Calculated properties

Ta3NpK2O12 [R-3m]
functional: r2SCAN shifted to the HSE06 gap
refractive index at long wavelengths: 2.02
electronic permittivity: 4.08
refractive index at 589 nm: 2.10
birefringence at long wavelengths: 0.008
birefringence at 589 nm: 0.020
onset of direct absorption at 1 per μm: 3.45 eV

ZnCoPdO4 [Imma]
functional: r2SCAN+U shifted to the HSE06 gap
refractive index at long wavelengths: 2.69
electronic permittivity: 7.21
refractive index at 589 nm: 2.72
birefringence at long wavelengths: 0.190
birefringence at 589 nm: 0.176
onset of direct absorption at 1 per μm: 1.28 eV

NaAcSe2 [I41/amd]
functional: r2SCAN+rVV10 shifted to the HSE06 gap
refractive index at long wavelengths: 2.28
electronic permittivity: 5.19
refractive index at 589 nm: 2.41
birefringence at long wavelengths: 0.009
birefringence at 589 nm: 0.013
Abbe number: 12

Ni3OF5 [P1]
functional: r2SCAN+U shifted to the HSE06 gap
refractive index at long wavelengths: 1.68
electronic permittivity: 2.82
refractive index at 589 nm: 1.73
birefringence at long wavelengths: 0.048
birefringence at 589 nm: 0.054
Abbe number: 15